DFT results

hexagonal NiSn in P6<sub>3</sub>/mmc, no. 194, (10-10) surface plane, 13.6 Å thick film / vdW-DF2 (remark: doubtful: it includes the strain energy of another functional's geometry) / surface energy 0.94 J/m2
stannite copper cadmium tin selenide, Bi-on-Sn substitution, site fraction 1/4 / LDA (remark: doubtful: it includes the strain energy of another functional's geometry) / substitution energy 1.04 eV
Ba2Mg6In in C2/m, (100) surface, 21.2 Å film / r2SCAN / surface energy 0.49 J/m2
triclinic Al<sub>3</sub>CuY<sub>3</sub> in P-1, no. 2, neutral Cu vacancy, 28-atom supercell / BEEF-vdW / density of states within about 0.4 eV of the Fermi level 0.915 states/eV per atom
orthorhombic Cd<sub>4</sub>HgSSe<sub>4</sub> in Imm2, no. 44, (100) surface plane, 6.4 Å thick film / BLYP (remark: doubtful: it includes the strain energy of another functional's geometry) / surface energy 0.26 J/m2
tetragonal AuPd<sub>5</sub>Sb in P4/mmm, no. 123 / SCAN / density of states within about 0.4 eV of the Fermi level 0.528 states/eV per atom
tetragonal Pt<sub>4</sub>Rh<sub>4</sub>V in I4/mmm, no. 139 / r2SCAN / formation energy -0.31 eV/atom
Zr2In9 in P-3m1, Ta substituting for Zr, 1 in 6 / r2SCAN / density of states within about 0.4 eV of the Fermi level 0.406 states/eV per atom
rhombohedral Ga<sub>2</sub>RhSc<sub>4</sub>Zn in R-3m, no. 166, neutral Zn on the Ga site, 32-atom host supercell, chemical potentials taken from the elemental phases / HSE06 (remark: doubtful: it includes the strain energy of another functional's geometry) / formation energy 0.44 eV
tetragonal Cd<sub>2</sub>P<sub>2</sub>Ra in I4/mmm, no. 139, neutral P vacancy, 25-atom host supercell, chemical potentials taken from the elemental phases / HSE06 (remark: doubtful: it includes the strain energy of another functional's geometry) / formation energy 2.02 eV
Ba2IrO4 in I4/mmm, S substituting for O (next to 1 Ir), 1 in 20 / HSE06 / density of states within about 0.4 eV of the Fermi level 0.278 states/eV per atom
MgCo2B2 in I4/mmm, (100) surface, 6.9 Å film / PBEsol / density of states within about 0.2 eV of the Fermi level 0.405 states/eV per atom
monoclinic Br<sub>3</sub>Cs<sub>4</sub>I<sub>9</sub>Pb<sub>4</sub> in Pm, no. 6 / PET-MAD-S 1.6 (machine-learned potential) / shear modulus (Hill average) 6.15 GPa / Young's modulus (Hill average) 16.01 GPa / highest zone-centre vibration of the computed cell 122.6 cm⁻¹ / energy of mixing from CsPbBr3 and CsPbI3 in the Pnma structure 6.866 meV/atom / Poisson's ratio (Hill average) 0.301 / longitudinal speed of sound in a polycrystal 2.052 km/s
rhombohedral Ge<sub>3</sub>Se<sub>3</sub>SnTe in R3m, no. 160, (11-20) surface plane, 4.0 Å thick film / PBEsol / ionization energy 4.80 eV
Pd2TeSeO6 in Cm / optB88-vdW (remark: doubtful) / hole mass (harmonic mean over directions) 2.258 m_e
orthorhombic RaS<sub>4</sub>Sr<sub>3</sub> in Cmmm, no. 65, neutral Ra vacancy, 32-atom host supercell, chemical potentials taken from the elemental phases / r2SCAN / formation energy 7.51 eV